- InCl3 adsorption complex on Si0.5Ge0.5(100)-(2x1) at an hydrogen coverage of one atom per dimer atom, adsorbed as the whole molecule, 0.82 per square nanometre: r2SCAN+rVV10 (remark: one random arrangement of the alloy; at best metastable, as a reacted form is lower in r2SCAN+rVV10) shortest In(adsorbate)-H(surface) bond length 1.97 Å, maximum change in In–Cl bond length upon adsorption 0.046 Å
- In-Ga-O in the amorphous phase (In:Ga at. ratio 1:5), O atom (neighbours Ga at 1.83 Å (which has 4 O), Ga at 1.85 Å (4 O), In at 2.18 Å (5 O); 3.12 Å from the defect) at an O vacancy (charge +1; the missing O was bonded to 1 In and 2 Ga; nearest metals Ga at 2.1 Å, In at 2.1 Å, Ga at 2.6 Å, Ga at 2.9 Å and Ga at 3.4 Å): HSE06 on r2SCAN geometries (remark: a learned potential made the glass; it may ionize in a larger cell; this form is never the stable one in HSE06) s-projected atomic spin population (PAW sphere) 0.007 electrons, p-orbital spin population in the atom's PAW sphere 0.014 electrons